Relaxed structures from a DFT study of the reaction CCHCHCHC* → CCHCHCC* + H* on Al/Co-terminated CoAl(110) precovered with 13.2 Al per nm²

They can include metastable forms and reference structures, such as a clean host or a free molecule. Learned potentials proposed many of the starting structures, and made any amorphous part.

A slab (Al44Co32), relaxed in rev-vdW-DF2 with the first 32 atoms held:
76
Lattice="9.8332 0 0 -3.2777 9.2708 0 0 0 25" pbc="T T F"
Al 0 0 6
Co 2.458 0 6
Al 4.917 0 6
Co 7.375 0 6
Co -0.819 2.318 6
Al 1.639 2.318 6
Co 4.097 2.318 6
Al 6.555 2.318 6
Al -1.639 4.635 6
Co 0.819 4.635 6
Al 3.278 4.635 6
Co 5.736 4.635 6
Co -2.458 6.953 6
Al 0 6.953 6
Co 2.458 6.953 6
Al 4.917 6.953 6
Co 0.819 1.159 8.007
Al 3.278 1.159 8.007
Co 5.736 1.159 8.007
Al 8.194 1.159 8.007
Al 0 3.477 8.007
Co 2.458 3.477 8.007
Al 4.917 3.477 8.007
Co 7.375 3.477 8.007
Co -0.819 5.794 8.007
Al 1.639 5.794 8.007
Co 4.097 5.794 8.007
Al 6.555 5.794 8.007
Al -1.639 8.112 8.007
Co 0.819 8.112 8.007
Al 3.278 8.112 8.007
Co 5.736 8.112 8.007
Al 0.014 0.002 10.044
Al 4.924 0.009 10.013
Co 7.38 0.008 10.002
Co -0.82 2.317 10.001
Al 1.641 2.304 10.043
Co 4.097 2.318 10.003
Al 6.553 2.331 10.043
Co 0.814 4.628 10
Al 3.27 4.627 10.013
Co 5.732 4.638 9.998
Al 8.181 4.633 10.042
Al -0.005 6.943 10.012
Co -2.458 6.953 10.003
Co 2.458 6.953 9.996
Al 4.922 6.963 10.014
Co -0.816 9.268 9.998
Al 3.282 1.15 11.997
Al 8.203 1.17 11.961
Al -0.008 3.464 11.96
Al 4.912 3.485 11.997
Al 1.631 5.783 12.001
Co 4.076 5.809 11.999
Al 6.546 5.795 11.997
Al -1.629 8.11 11.996
Co 0.841 8.096 11.998
Al 3.286 8.124 12
Co 5.725 1.163 12.087
Co 2.469 3.474 12.084
Co -0.826 5.802 12.081
Co 5.743 8.101 12.089
Co 0.852 1.136 12.167
Co 7.343 3.5 12.163
Al 3.234 4.771 14.059
Al 0.141 6.955 14.055
Al 4.759 6.954 14.062
Al 1.693 9.124 14.059
Al 9.262 0.258 14.209
Al 6.988 1.868 14.207
Al 1.211 2.773 14.205
Al -1.069 4.384 14.202
Al 2.154 0.215 14.401
Al 6.04 4.421 14.4
Al 4.1 2.312 14.455
Al 7.367 6.963 14.456
